DFT results

We ran LDA on monoclinic Hf2PtSe3Te3 (Cm) (remark: doubtful: it includes the strain energy of another functional's geometry) and found that its formation energy per atom is -0.79 eV per atom.
When tetragonal Mn4NiPd3 (P4/mmm) is calculated with HISS, the magnetic moment is 2.42 μB/atom.